DFT-r2SCAN predicts that tetragonal (P42/nmc) Hf0.5Zr0.5O2 with Ge on 6.25% of the cation sites and uncompensated vacancies on 3.12% of the O sites (stress-free, one quasi-random Hf15Zr15Ge2O62 cell) (remark: not checked against measurements; the tetragonal cell has distorted in this method) has a calculated energy gap (counting any defect levels) of 3.22 eV.
HSE06 on r²SCAN+rVV10 geometries predicts that 2D GeS (monolayer, SnS prototype) (biaxially strained by +2%, polar distortion removed, polar-phase cell retained) (remark: not checked against measurements) has a total-energy difference E − E(polar) of 910.24 meV per 4-atom cell.
DFT-HSE06 predicts that trivalent silicon bonded to three other Si atoms near the Si(001)/SiO₂ interface (nitrided SiO₂) (distance from interface 1 into the Si: 1.4 Å) (remark: one site in one model; this method failed its lab check) has a defect level (0/-1) above E_V of silicon of 0.82 eV, an E_C − E_t (0/-1, Si) of 0.31 eV, a (0/-1) charge transition level above the a-SiO₂ VBM of 4.63 eV and a separation between the amorphous SiO₂ conduction-band edge and the 0/-1 trap level, E_C − E_t of 2.84 eV.
DD-r²SCAN gives a H interstitial defect in HfZrO₄ (space group Pc, no. 7) (net magnetization 1 μB (q = 0), 0 μB (q = -1)) (remark: one charge is never the lowest (negative U); a lower electronic state was found; the host also self-traps holes; such values missed their lab check) a vertical photoluminescence energy for hole capture at charge -1 of 1.02 eV.
DFT-HSE06 predicts that S on the F site in rhombohedral YOF (remark: the host's gap may be too narrow; not checked against measurements) has a transition level ε(−1/+1) measured from the VBM of 2.47 eV and a transition level ε(−1/+1) measured down from the CBM of 4.15 eV.
r²SCAN with spin–orbit coupling gives Ca₅Ag₃ (space group I4/mcm, no. 140) (at the r2SCAN equilibrium geometry) a ρλ along the a axis at constant λ of 20.3 ×10⁻¹⁶ Ω m², a product of bulk resistivity and electron mean free path for current along c, with constant mean free path of 24.0 ×10⁻¹⁶ Ω m² and a resistivity × mean free path (constant MFP, based on direction-averaged conductivity) of 21.4 ×10⁻¹⁶ Ω m².
DFT-HSE06 gives Na on the Hf site in m-HfO₂ an upper limit of the stable charge-state range of 1 e and a lowest charge state that is stable of -3 e.
r²SCAN+rVV10 gives pseudomorphic Ta/TiC(100) with a clean substrate surface (1 atomic layer) a vacuum level relative to the Fermi level of 4.32 eV, a shortest distance between the first layer and substrate C atoms of 2.05 Å, a net Bader charge per atom of the first layer of 0.29 e, a layer-resolved Hirshfeld spin moment per atom of the top layer, absolute value of 0.71 Bohr magnetons and an E_d − E_F of the surface layer of 1.08 eV.
optB88-vdW//r²SCAN+rVV10 gives the reaction B2H6 → B2H5* + H* (opening one of the surface's Si-Si bonds) on H-terminated Si(100)-(2×1), one H per surface dimer atom (1.18 nm² supercell) (remark: r2SCAN+rVV10 missed its lab check on barriers; a lower path may exist) an E_TS − E_IS, with the adsorbed state as initial state (IS) of 2.90 eV and an E_TS relative to the separated reactants of 2.63 eV.
r²SCAN+rVV10 gives one Ta atom on a substrate-free InSe single layer with an isolated Se vacancy in the uppermost Se plane (at the site where it settles coming from above) (remark: this method missed its lab check) a h above the central plane of the sheet of 3.04 Å.
DD-PBE0 on HSE06 geometries gives F on O's site in cubic Y2O3 (space group Ia-3) (charge 0, spin 1/2, about C1 symmetry, nucleus: Y with 6 O at 2.24 to 2.37 Å, 3.67 Å from the atom with the most spin) (remark: this charge is never the stable one) a site spin magnetisation (Voronoi-cell integration) of 0.132 electrons.
r²SCAN + Kubo-Greenwood on PBEsol geometries predicts that anti-site disordering in TiAl (space group P4/mmm, no. 123) (LRO parameter 0.49, ordered = 1, random = 0, no phonons, orientation-averaged) (remark: not checked against measurements) has an electrical resistivity in the T → 0 limit of 157 micro-ohm cm.
rev-vdW-DF2//r²SCAN+rVV10 predicts that tricarbonyl(1,3-cyclohexadiene)ruthenium adsorbed on amorphous Al2O3 with 7.2 OH per nm² (undissociated, 0.90 molecules/nm²) (remark: not checked against measurements; one small patch, and a learned potential made the glass; the surface is metastable, as it has a lower form) has a ΔE_ads (negative means binding) of -0.79 eV.
rev-vdW-DF2//r²SCAN+rVV10 predicts that H2S adsorbed on bare GaP(110) (coverage 0.80 per nm², intact) (remark: the same calculation in r2SCAN+rVV10 missed its lab check) has a ΔE_ads (negative means binding) of -0.85 eV.
DFT-r2SCAN gives Cr on Si's site in 4H-SiC (space group P63mc) (on the quasi-cubic site of Si, net spin 2 μB at charge 0 and 3 μB at charge -1) (remark: this method missed its lab check) a transition level ε(−1/0) measured from the VBM of 2.20 eV and a transition level ε(−1/0) measured down from the CBM of 0.41 eV. Experimentally, SiC (4H, P63mc) has a defect level below the conduction band of 0.74 eV (for Cr, acceptor) and a defect level below the conduction band of 0.74 eV (for Cr, acceptor, deep Cr3 level, DLTS).
HSE06 ΔSCF on r²SCAN+rVV10 geometries gives a surface Mg atom (bonded to 5 O; 2.2 Å below the adsorbate-free surface's top heavy atom) beside intact adsorbed SiH2Cl2 on bare MgO (100) substrate (surface coverage 0.71 nm⁻²) (remark: its lab check passed, but had no case like this; its calibration, in a metal, may not carry over; a bond of the surface opens) a BE(Mg 2p3/2) relative to E_vac of the surface prior to adsorption (single-line experimental calibration) of 53.64 eV.